{"compound": "Ti2Pt2GeSi", "space_group": "P-4m2", "system": "-1.2% (001) biaxial strain", "method": "DFT (PBEsol)", "E_strained − E_unstrained [meV/atom]": 3.334, "half-trace of the in-plane stress tensor (compression negative) [GPa]": -2.466}
{"compound": "CsI2", "space_group": "C2/m", "method": "r2SCAN meta-GGA", "frequency of the lowest Γ-point optical mode (negative values denote imaginary frequencies) [cm^-1]": 14.29, "mean electronic dielectric constant ε_∞": 4.059, "directionally averaged long-wavelength refractive index": 2.015}